IrNiSi2 [Pmn2_1], sheared by +2.25% between the [100] and [001] axes | DFT (LDA) | DOS within ~0.2 eV of E_F 0.180 states/eV per atom | strain energy per atom 2.541 meV atom⁻¹ | shearing stress 2.800 GPa
ordered Ta0.5Nb0.5Co3 [P4/mmm] | RPBE | calculated bandgap energy 0.00 eV
W3MoTe8 [Pm], +2.25% uniaxial strain along [001] | DFT (r2SCAN) | calculated bandgap energy 0.00 eV
Al5B2N7 [R3m] | PET-OMat-S (machine-learned potential) | cell volume per atom 9.4 Å^3/atom
InAlN2 [R3m], +0.8% uniaxial strain along [0001] | DFT-PBE | mean ε_trans -0.177 %
Mg3Al2O6 [R3m] | rigid-ion Morse (force field) | bulk modulus B_0 172 GPa
LaIn3 [Pm-3m] | RPBE (remark: doubtful) | avg. Fermi velocity v_F 5.948 10⁵ m/s
β-quartz SiO2, (0001) biaxial strain, ε = +1.5% | Tersoff (force field) | strain energy per atom 2.089 meV atom⁻¹ | average in-plane stress (σ_xx + σ_yy)/2 (tensile > 0) 1.568 GPa
BaSrCd4Si4 [Cm], +3% (001) biaxial strain, out-of-plane dimension fixed | DFT-PBEsol | calculated bandgap energy 0.00 eV
CdZn3SSe3 [R3m], under uniaxial strain of +2% in the [1-100] direction | PBE0@PBE | calculated bandgap energy 2.73 eV
Y2Sc2InN5 [I4mm], +2% (001) biaxial strain, out-of-plane dimension fixed | DFT (r2SCAN) | calculated direct band gap 0.748 eV
SrAlSn [P6_3/mmc] | DFT (r2SCAN) | DOS within ~0.4 eV of E_F 0.213 states/eV per atom